Computed values

## orthorhombic Y4CoGa3 [Pmm2], neutral cobalt-on-gallium antisite defect (site 2 of 3), simulation box of 32 atoms
r²SCAN results
maximum host-atom displacement Δr_max: 0.175 angstrom

## V4GeSiN2 [P-6m2], neutral He interstitial, 32-atom cell
r²SCAN results
maximum host-atom displacement Δr_max: 0.703 angstrom

## rhombohedral Si4C3Sn [R3m], neutral silicon vacancy (next to 1 C), simulation box of 32 atoms
r²SCAN results
maximum host-atom displacement Δr_max: 0.453 angstrom

## V13Pd3 [Amm2], neutral V vacancy (site 4 of 7), 32-atom cell
r²SCAN results
maximum host-atom displacement Δr_max: 0.125 angstrom

## Sc5Te4 [I4/m], neutral He interstitial, 27-atom cell
r²SCAN results
maximum host-atom displacement Δr_max: 0.058 angstrom

## cubic BaFeAl3 [Pm-3m], neutral interstitial carbon atom, simulation box of 35 atoms
r²SCAN results
maximum host-atom displacement Δr_max: 0.220 angstrom

## rhombohedral Ca4RhAg3 [R-3m], neutral native calcium interstitial, simulation box of 32 atoms
r²SCAN results
maximum host-atom displacement Δr_max: 1.698 angstrom

## tetragonal TiRh2Al [I4/mmm], neutral titanium-on-aluminum antisite defect, simulation box of 32 atoms
r²SCAN results
maximum host-atom displacement Δr_max: 0.049 angstrom

## hexagonal ScPtGa [P-6m2], neutral gallium vacancy, simulation box of 36 atoms
r²SCAN results
remark: doubtful: the cells may differ in a second way, such as a distortion that only some of them made, so their differences needn't come from the stated change
maximum host-atom displacement Δr_max: 0.411 angstrom

## trigonal Ta5NbC6 [P-3m1], neutral interstitial boron atom, simulation box of 48 atoms
r²SCAN results
maximum host-atom displacement Δr_max: 0.475 angstrom

## triclinic In5AlN5As [P1], neutral interstitial oxygen atom, simulation box of 24 atoms
r²SCAN results
maximum host-atom displacement Δr_max: 0.646 angstrom

## monoclinic Hf2Au8Zn [C2/m], neutral native zinc interstitial, simulation box of 33 atoms
r²SCAN results
maximum host-atom displacement Δr_max: 0.516 angstrom